First-principles data

With rev-vdW-DF2//r2SCAN+rVV10, we obtain for the etch step (*C)2CH2 + H(g) → (*C)CH3 + *C• (H• breaking the C-C back bond; once the site has reacted with 1 H2) on diamond(100)-(2×1), with one H on each dimer atom (1.01 nm² cell) (remark: r2SCAN+rVV10 missed its lab check on barriers; semilocal DFT tends to lower or remove radicals' barriers) an activation barrier (from the adsorbed state) of 1.30 eV, a transition-state energy (relative to the separated reactants) of 1.20 eV, a reverse barrier of 1.24 eV and an overall barrier (largest rise from any state to a later one) of 1.30 eV. Calculations on the reaction (O)2Zr(NMe2)2* + H2O → (O)2Zr(NMe2)(OH)* + HNMe2 (co-reactant's ligand exchange; following O-H* + Zr(NMe2)4 → O-Zr(NMe2)3* + HNMe2 and then O-H* + O-Zr(NMe2)3* → (O)2Zr(NMe2)2* + HNMe2; the grafted Zr is bonded to two O and one OH of the surface) on amorphous SiO2 with a surface OH density of 4.1 nm⁻² (1.45 nm² cell) with r2SCAN+rVV10 (remark: this method missed its lab check on barriers; a barrierless path may exist; one patch of a glass that a learned potential made) yield an activation barrier (from the adsorbed state) of 0.27 eV, a transition-state energy (relative to the separated reactants) of -0.55 eV, a reverse barrier (from the adsorbed products) of 1.11 eV and an overall barrier (largest rise from any state to a later one, desorption included) of 1.15 eV. Calculations on the reaction CBr4(g) → CBr3* + Br* (dissociative adsorption; CBr3 goes to the In atom and Br to the N atom) at two bonded surface atoms (bare In and bare N) on clean InN(10-10) surface (1.61 nm² cell) with RPBE//r2SCAN+rVV10 (remark: r2SCAN+rVV10 missed its lab check on barriers) yield an activation barrier (from the adsorbed state) of 0.69 eV, a transition-state energy (relative to the separated reactants) of 0.54 eV and a reverse barrier of 1.12 eV. Calculations on the reaction O-H* + O-AlMe2* → (O)2AlMe* + CH4 (later ligand exchange; following O-H* + AlMe3 → O-AlMe2* + CH4; the grafted Al is bonded to one O and one OH of the surface) on La2O3 (0001) (hexagonal, hydroxylated, 10.0 OH/nm²) (1.20 nm² cell) with r2SCAN+rVV10 (remark: this method missed its lab check on barriers; may be largely strain; other bonds change too) yield an activation barrier of 1.16 eV and a reverse barrier (from the adsorbed products) of 1.34 eV.